Computed values

Si hopping along O-Si⁴⁺-O at a Si(001)/SiO2 interface, model A (around 31: Si-O-Si 161° and 148°) by HSE06 -> formation energy with respect to the atom in crystalline silicon 4.63 eV, final-state energy relative to the initial state of the hop -0.870 eV
Ge jump along the O-Si⁴⁺-O unit around site 20 (Si-O-Si bond angles of 140° and 144°) in model D of the Si(110)-SiO2 interface by PET-MAD (a learned potential) -> formation energy with respect to the atom in crystalline silicon 3.12 eV
O–Si⁴⁺–O migration pathway for As around site 53 of amorphous SiO2 sample A (Si–O–Si angles of 132° and 145°) by HSE06 -> formation energy with respect to the atom in crystalline silicon 2.29 eV
O hopping along O-Si⁴⁺-O in large amorphous SiO2, model E (around 130: Si-O-Si 131° and 149°) at -2.2% strain by HSE06 -> formation energy with respect to the atom in crystalline silicon 4.59 eV, final-state energy relative to the initial state of the hop 0.05 eV, migration energy barrier 2.56 eV